DFT results

We ran r²SCAN on cubic CuBe in #221 (tensile loading in the [110] direction, uniaxial stress state) and found that its transverse strain perpendicular to the loading direction and to [001] at 1% tensile strain is 0.2 %, its transverse strain perpendicular to the loading direction and to [001] at 2.5% tensile strain is 0.5 % and its transverse strain perpendicular to the loading direction and to [001] at 5% tensile strain is 1.0 %.
When RhAl in Pm-3m (in tension along [100], other stresses relaxed) is calculated with r²SCAN (remark: past the first instability in r2SCAN), the transverse strain perpendicular to the loading direction and to [010] at 27.5% tensile strain is -7.5 %, the transverse strain perpendicular to the loading direction and to [010] at 30% tensile strain is -8.0 %, the transverse strain perpendicular to the loading direction and to [010] at 32.5% tensile strain is -8.5 %, the transverse strain perpendicular to the loading direction and to [010] at 35% tensile strain is -8.8 %, the transverse strain perpendicular to the loading direction and to [010] at 37.5% tensile strain is -9.2 % and the transverse strain perpendicular to the loading direction and to [010] at 40% tensile strain is -9.5 %.
We ran r²SCAN on orthorhombic titanium disilicide in #63 (C49 structure, axes a < c < b, uniaxial tension along [001], other stresses relaxed) and found that its transverse strain along [100] at 1% tensile strain is -0.3 %, its transverse strain along [100] at 2.5% tensile strain is -0.7 %, its transverse strain along [100] at 5% tensile strain is -1.3 %, its transverse strain along [100] at 7.5% tensile strain is -2.0 %, its transverse strain along [100] at 10% tensile strain is -2.7 % and its transverse strain along [100] at 12.5% tensile strain is -3.3 %.
We ran r²SCAN on CuZn in Pm-3m (in tension along [100], other stresses relaxed) and found that its transverse strain along [010] at 7.5% tensile strain is -3.5 %.
When tetragonal silicon dioxide in #92 (low-cristobalite structure, pulled along [001], all other stress components zero) is calculated with r²SCAN, the transverse strain perpendicular to the loading direction and to [100] at 1% tensile strain is 0.2 % and the transverse strain perpendicular to the loading direction and to [100] at 2.5% tensile strain is 0.3 %.
When ZrN in Fm-3m (under a constant hydrostatic pressure of 8 GPa, in tension along [111], other stresses relaxed, stress and strain counted from the hydrostatic state) is calculated with r²SCAN (remark: past the first instability in r2SCAN), the transverse strain perpendicular to the loading direction and to [1-10] at 22.5% tensile strain is -4.4 %, the transverse strain perpendicular to the loading direction and to [1-10] at 25% tensile strain is -4.6 %, the transverse strain perpendicular to the loading direction and to [1-10] at 27.5% tensile strain is -4.7 %, the transverse strain perpendicular to the loading direction and to [1-10] at 30% tensile strain is -4.9 %, the transverse strain perpendicular to the loading direction and to [1-10] at 32.5% tensile strain is -5.0 % and the transverse strain perpendicular to the loading direction and to [1-10] at 35% tensile strain is -5.0 %.